LAK on r2SCAN geometries gives a Ga atom (bonded to 5 O; 3.69 Å from the defect) at an O vacancy (charge 0; the missing O was bonded to 1 In, 2 Ga and 1 Zn; nearest metals In at 1.6 Å, Zn at 2.0 Å, Ga at 2.3 Å, Ga at 2.5 Å and Ga at 2.8 Å) in InGaZnO4 (amorphous) (remark: such values missed their lab check; a learned potential made the glass) a gallium-71 quadrupolar coupling C_Q of -14.8 MHz.